Relaxed structures from a DFT study of the gas-phase protolysis TaHCp2(OH)2 + H2O → TaCp2(OH)3 + H2

They can include metastable forms and fragments. Learned potentials proposed many of the starting structures.

A free molecule (10 C, 13 H, 3 O and 1 Ta atoms, singlet), relaxed in ωB97X-D3(BJ):
27
pbc="F F F"
Ta 0.505 0.693 -0.291
C -2.364 -1.897 -0.68
H -2.588 -2.886 -1.088
C -2.892 -0.644 -1.181
H -3.568 -0.541 -2.032
C -2.396 0.38 -0.415
H -2.646 1.437 -0.515
C -1.454 -0.182 0.567
H -1.411 0.25 1.575
C -1.547 -1.63 0.393
H -1.011 -2.372 0.989
C 1.352 -0.583 1.685
H 0.671 -1.18 2.289
C 2.05 -1.025 0.535
H 1.973 -2.009 0.075
C 2.794 0.07 0.026
H 3.406 0.066 -0.876
C 2.566 1.187 0.88
H 2.954 2.195 0.732
C 1.678 0.78 1.9
H 1.252 1.428 2.664
O 0.253 -0.624 -1.686
H -0.443 -1.294 -1.612
O -0.173 2.325 0.522
H -0.758 2.891 0.009
O 0.906 1.825 -1.817
H 0.892 1.34 -2.651

The reactants' complex (10 C, 15 H, 3 O and 1 Ta atoms, singlet), relaxed in ωB97X-D3(BJ):
29
pbc="F F F"
Ta -0.185 -0.115 0.032
C 1.248 0.965 -1.569
H 0.843 1.772 -2.178
C 1.916 1.119 -0.33
H 2.032 2.048 0.223
C 2.266 -0.158 0.146
H 2.726 -0.363 1.111
C 1.874 -1.122 -0.832
H 2.047 -2.194 -0.78
C 1.254 -0.427 -1.892
H 0.855 -0.878 -2.799
C -1.7 -1.252 -1.518
H -1.322 -2.084 -2.11
C -1.729 0.113 -1.899
H -1.36 0.523 -2.838
C -2.254 0.857 -0.824
H -2.331 1.94 -0.764
C -2.596 -0.055 0.217
H -2.966 0.223 1.202
C -2.271 -1.356 -0.218
H -2.395 -2.275 0.351
H 0.018 -1.845 0.298
O -0.437 1.643 0.961
H 0.067 1.75 1.778
O -0.025 -0.523 2.053
H 0.133 -1.456 2.215
O 1.701 1.224 3.091
H 1.515 1.432 4.013
H 1.074 0.494 2.858
